Computed values

1. Hf2Al in I4/mcm, (211) surface: PBEsol WF 4.18 eV
2. CaTi2O4 in Cmcm, #63, (110) facet: PBEsol WF 2.31 eV
3. Th4Ge3N2 in C2/m, (100) surface: r2SCAN+rVV10 WF 3.22 eV
4. Y3Pd4Al7 in C2/m, #12, (20-3) facet: r2SCAN+rVV10 WF 3.77 eV
5. Mo2Ga2C in P-3m1, (0001) surface: r2SCAN WF 4.61 eV
6. Er3PdSn3 in C2/m, #12, (20-1) facet: r2SCAN WF 3.35 eV
7. LiNi2P2 in I4/mmm, #139, (001) facet, nonmagnetic calculation: r2SCAN WF 3.61 eV
8. Sc5Ge4 in Pnma, #62, (100) facet: r2SCAN+rVV10 WF 3.75 eV
9. Ti8GeSi7 in P-1, #2, (11-1) facet: r2SCAN WF 3.95 eV
10. Rh6AuIn5 in Cmmm, #65, (132) facet: r2SCAN WF 4.63 eV
11. Rh2FeSn in Fm-3m, #225, (331) facet: r2SCAN WF 4.34 eV
12. Ti2VMo2 in R-3m, #166, (11-20) facet: r2SCAN WF 4.44 eV
13. C15 ZrIr2, (210) facet: r2SCAN WF 4.31 eV
14. Ca4Ga2N in I4_1/amd, #141, (101) facet: r2SCAN WF 2.46 eV
15. CaBe2Ge2-type LaNi2As2, (101) facet, nonmagnetic calculation: r2SCAN WF 2.93 eV
16. TbAl4 in Imma, #74, (103) facet: r2SCAN WF 4.19 eV
17. Sc3BC3 in C2/m, #12, (010) facet: r2SCAN WF 3.78 eV
18. La3ZnSi3 in Cmcm, #63, (130) facet: r2SCAN WF 3.18 eV
19. Re2N in P63/mmc, (0001) surface: PBEsol WF 5.81 eV
20. BaRhAs2 in Cmcm, #63, (061) facet: r2SCAN+rVV10 WF 3.43 eV
21. Y6In3O2 in I4/mmm, #139, (001) facet: r2SCAN+rVV10 WF 3.23 eV
22. MnFeB in Fmmm, #69, (110) facet: r2SCAN WF 3.87 eV
23. hexagonal PtPb, (11-20) facet: r2SCAN WF 4.32 eV
24. Pd2B in Pnnm, (010) surface: PBEsol WF 4.65 eV